r²SCAN run on Hf₄Pd [I4/mmm] finished: average partial charge on hafnium by Bader partitioning = 0.47 e, average partial charge on palladium by Bader partitioning = -1.51 e
r²SCAN+rVV10 run on C₂₀H₁₃ClN₂O₃S [P-1] finished: average partial charge on carbon by Bader partitioning = 0.11 e, average partial charge on hydrogen by Bader partitioning = 0.08 e, average partial charge on oxygen by Bader partitioning = -0.73 e, average partial charge on nitrogen by Bader partitioning = -0.45 e, average partial charge on sulfur by Bader partitioning = 0.18 e, average partial charge on chlorine by Bader partitioning = -0.24 e
r²SCAN run on Pd₅Zn [Cmmm] finished: average partial charge on palladium by Bader partitioning = -0.12 e, average partial charge on zinc by Bader partitioning = 0.59 e
r²SCAN run on HfIrCu [Cmcm] finished: average partial charge on hafnium by Bader partitioning = 1.77 e, average partial charge on iridium by Bader partitioning = -1.70 e, average partial charge on copper by Bader partitioning = -0.07 e
r²SCAN run on AgGaAl₂ [P4/mmm] finished: average partial charge on silver by Bader partitioning = -0.80 e, average partial charge on gallium by Bader partitioning = -0.42 e, average partial charge on aluminum by Bader partitioning = 0.61 e
r²SCAN run on LaUBe26 [F432] finished: average partial charge on lanthanum by Bader partitioning = 1.31 e, average partial charge on uranium by Bader partitioning = 1.31 e, average partial charge on beryllium by Bader partitioning = -0.10 e
r²SCAN run on BiMgF₆ [R-3] finished: average partial charge on bismuth by Bader partitioning = 2.61 e, average partial charge on magnesium by Bader partitioning = 1.80 e, average partial charge on fluorine by Bader partitioning = -0.73 e
r²SCAN run on BaRh4O8 [R-3m] finished: average partial charge on barium by Bader partitioning = 1.69 e, average partial charge on rhodium by Bader partitioning = 1.47 e, average partial charge on oxygen by Bader partitioning = -0.95 e
r²SCAN run on Nd₂MgNi₂ [P4/mbm] finished: average partial charge on neodymium by Bader partitioning = 1.16 e, average partial charge on magnesium by Bader partitioning = 0.82 e, average partial charge on nickel by Bader partitioning = -1.56 e
r²SCAN+U run on Na₂Cu₂Si₄O₁₁ [P-1] finished: average partial charge on sodium by Bader partitioning = 0.90 e, average partial charge on copper by Bader partitioning = 1.27 e, average partial charge on silicon by Bader partitioning = 3.33 e, average partial charge on oxygen by Bader partitioning = -1.61 e
r²SCAN run on NbPd₇ [I4/mmm] finished: average partial charge on niobium by Bader partitioning = 1.58 e, average partial charge on palladium by Bader partitioning = -0.23 e
r²SCAN+U run on Ba₂Cu(OH)₆ [P2₁/c] finished: average partial charge on barium by Bader partitioning = 1.64 e, average partial charge on copper by Bader partitioning = 1.18 e, average partial charge on oxygen by Bader partitioning = -1.30 e, average partial charge on hydrogen by Bader partitioning = 0.56 e
r²SCAN+rVV10 run on Cs₂LiRhI₆ [P-3m1] finished: average partial charge on cesium by Bader partitioning = 0.83 e, average partial charge on lithium by Bader partitioning = 0.90 e, average partial charge on rhodium by Bader partitioning = 0.35 e, average partial charge on iodine by Bader partitioning = -0.49 e
r²SCAN run on Mg₈Ga₃Ge₂ [Cmmm] finished: average partial charge on magnesium by Bader partitioning = 1.52 e, average partial charge on gallium by Bader partitioning = -2.09 e, average partial charge on germanium by Bader partitioning = -2.93 e
r²SCAN run on Ca6In5 [Immm] finished: average partial charge on calcium by Bader partitioning = 1.30 e, average partial charge on indium by Bader partitioning = -1.56 e
r²SCAN run on Mg2ZnWO6 [R3] finished: average partial charge on magnesium by Bader partitioning = 1.76 e, average partial charge on zinc by Bader partitioning = 1.36 e, average partial charge on tungsten by Bader partitioning = 3.12 e, average partial charge on oxygen by Bader partitioning = -1.34 e
r²SCAN+rVV10 run on Sr3Sc2HfAs6 [C2/m] finished: average partial charge on strontium by Bader partitioning = 1.39 e, average partial charge on scandium by Bader partitioning = 1.68 e, average partial charge on hafnium by Bader partitioning = 1.86 e, average partial charge on arsenic by Bader partitioning = -1.56 e
r²SCAN run on Tm5Ru2 [C2/c] finished: average partial charge on thulium by Bader partitioning = 1.09 e, average partial charge on ruthenium by Bader partitioning = -2.71 e
r²SCAN run on Eu₂Re₆S₁₁ [R-3c] finished: average partial charge on europium by Bader partitioning = 1.56 e, average partial charge on rhenium by Bader partitioning = 0.98 e, average partial charge on sulfur by Bader partitioning = -0.82 e
r²SCAN run on CaIr₂Al₂ [P4/mbm] finished: average partial charge on calcium by Bader partitioning = 1.30 e, average partial charge on iridium by Bader partitioning = -2.63 e, average partial charge on aluminum by Bader partitioning = 1.98 e
r²SCAN run on La3Ag3Au2 [P-62m] finished: average partial charge on lanthanum by Bader partitioning = 1.51 e, average partial charge on silver by Bader partitioning = -0.63 e, average partial charge on gold by Bader partitioning = -1.32 e
r²SCAN run on AgInF₅ [Immm] finished: average partial charge on silver by Bader partitioning = 1.34 e, average partial charge on indium by Bader partitioning = 2.24 e, average partial charge on fluorine by Bader partitioning = -0.72 e
r²SCAN run on Ti₇Bi₄ [C2/m] finished: average partial charge on titanium by Bader partitioning = 0.81 e, average partial charge on bismuth by Bader partitioning = -1.41 e
r²SCAN run on Fe₁₄RuIr [Cmmm] finished: average partial charge on iron by Bader partitioning = 0.13 e, average partial charge on ruthenium by Bader partitioning = -0.60 e, average partial charge on iridium by Bader partitioning = -1.18 e
r²SCAN run on TaVAl2 [I4/mmm] finished: average partial charge on tantalum by Bader partitioning = -0.72 e, average partial charge on vanadium by Bader partitioning = 0.42 e, average partial charge on aluminum by Bader partitioning = 0.15 e
r²SCAN run on CaZrPt₂Ga₂ [P-3m1] finished: average partial charge on calcium by Bader partitioning = 1.44 e, average partial charge on zirconium by Bader partitioning = 1.76 e, average partial charge on platinum by Bader partitioning = -1.67 e, average partial charge on gallium by Bader partitioning = 0.07 e
r²SCAN run on BaAl₃Ge₃ [Pm-3n] finished: average partial charge on barium by Bader partitioning = 1.46 e, average partial charge on aluminum by Bader partitioning = 1.67 e, average partial charge on germanium by Bader partitioning = -2.16 e
r²SCAN run on SrMg2PtSi [I4mm] finished: average partial charge on strontium by Bader partitioning = 1.40 e, average partial charge on magnesium by Bader partitioning = 1.49 e, average partial charge on platinum by Bader partitioning = -2.66 e, average partial charge on silicon by Bader partitioning = -1.72 e
r²SCAN run on HfPdPt [P-3m1] finished: average partial charge on hafnium by Bader partitioning = 1.92 e, average partial charge on palladium by Bader partitioning = -0.50 e, average partial charge on platinum by Bader partitioning = -1.42 e
r²SCAN run on CsTl₂RhF₆ [P2₁/c] finished: average partial charge on cesium by Bader partitioning = 0.91 e, average partial charge on thallium by Bader partitioning = 0.87 e, average partial charge on rhodium by Bader partitioning = 1.65 e, average partial charge on fluorine by Bader partitioning = -0.72 e
r²SCAN run on La₂GeWO₈ [I-4] finished: average partial charge on lanthanum by Bader partitioning = 2.26 e, average partial charge on germanium by Bader partitioning = 2.43 e, average partial charge on tungsten by Bader partitioning = 3.03 e, average partial charge on oxygen by Bader partitioning = -1.25 e
r²SCAN run on Sr₂IrSi₃ [Fmmm] finished: average partial charge on strontium by Bader partitioning = 1.41 e, average partial charge on iridium by Bader partitioning = -2.08 e, average partial charge on silicon by Bader partitioning = -0.24 e